According to DFT-r2SCAN, CaBe2Ge2-type NdNi2As2 has a formation energy of -0.90 eV per atom.
According to DFT-r2SCAN, TmIn3 (Pm-3m, no. 221) (remark: 4f moments left out) has a magnetic moment of 0.00 μB per atom.
At the PBEsol level, Al2O3: α-Al2O3 with 1 Ga and 1 O added, and 1 Al removed, structure 2ceacd shows an energy from the start of -0.35 eV.
At the PBEsol, at the excited state's structure level, Ca(PF6)Cl (P-1, no. 2) shows a depth of Ce³⁺'s 5d level below the conduction band of 1.82 eV.
According to r2SCAN+rVV10, TlCaI3 (Cmcm) has a volume of 48.6 Å³ per atom.
At the DFT-r2SCAN level, CoNiGe2 (Pmn21, no. 31) (remark: the magnetic order is undecided) shows a magnetic moment of 0.00 μB per atom.
At the DFT-r2SCAN level, tribarium silicate (I4/mcm, no. 140) shows a formation energy of -3.16 eV per atom.
At the DFT-r2SCAN level, RbPd2Ge2 (001) (I4/mmm, no. 139) shows a surface energy of 0.32 J/m².
According to DFT-r2SCAN, ScGaO2(OH)2 (Pm, no. 6) has a magnetic moment of 0.00 μB per atom.
At the r2SCAN+rVV10 level, Pb2SiO5 (C2/c, no. 15) shows a formation energy of -1.85 eV per atom.
According to r2SCAN+D4, ThHfTe2F4 (P4mm, no. 99) has a density of 7.57 g/cm³ and an energy above competing phases of 102 meV/atom.
At the DFT-r2SCAN level, Na4TiO4 (P-1) shows a density of 2.70 g/cm³, an energy above competing phases of -63 meV/atom and a cohesive energy of 4.57 eV/atom.
At the DFT-r2SCAN level, the (0001) surface of BaPt3 (R-3m) shows a work function of 2.27 eV.
At the r2SCAN+rVV10 level, BiCdO2Cl (Cmcm, no. 63) shows a density-of-states mass of the electrons of 0.52 mₑ, an electron mass in the lightest direction of 0.40 mₑ, an electron mass in the heaviest direction of 0.79 mₑ, an electrons' distance to the next band at their edge of 1.12 eV, a density-of-states mass of the holes of 4.18 mₑ and a hole mass in the lightest direction of 0.61 mₑ.
At the DFT-r2SCAN level, indium oxychloride (Pmmn, no. 59) shows a hole mass in the heaviest direction of 25.82 mₑ, a holes' distance to the next band at their edge of 0.00 eV, an electrons' least distance to the next band, among the states near their edge of 2.50 eV and a holes' least distance to the next band, among the states near their edge of 0.00 eV.
According to r2SCAN+rVV10, KSi2(NH)(NH2)N2 (001) (P21, no. 4) has an ionization energy of 2.56 eV.
According to DFT-r2SCAN, the (001) surface of Ag3Te2 (P4/nmm) has a work function of 5.40 eV.
At the r2SCAN+U level, NaNi3O6 (Cm, no. 8) shows a calculated band gap of 0.77 eV.
At the RPBE level, KSrRu4P4 (001) (Cmmm, no. 65) shows a barrier to splitting gaseous N2 in RPBE of 2.31 eV, a barrier to splitting adsorbed N2 in RPBE of 2.65 eV, a transition-state energy for splitting N2 in RPBE of 2.31 eV and an adsorption energy of whole N2 in RPBE of -0.35 eV.
According to DFT-r2SCAN, Zr4Cu7Al4 (I-42m, no. 121) has a magnetic moment of 0.00 μB per atom.
At the DFT-HSE06 level, bismuth orthoborate (Pnma, no. 62) shows a calculated band gap of 4.88 eV.
At the DFT-r2SCAN level, aragonite-type barium carbonate shows a magnetic moment of 0.00 μB per atom.
At the DFT-r2SCAN level, MgTa2O6 (P42/mnm) shows a density of 7.81 g/cm³, an energy above competing phases of 6 meV/atom and a cohesive energy of 6.99 eV/atom.
At the DFT-r2SCAN level, NbO(PO4) (P4/n) shows a mean surface energy of the equilibrium shape of 0.77 J/m², an elongation of the equilibrium shape of 1 and a formation energy of a 5 nm particle of -2.592 eV per atom.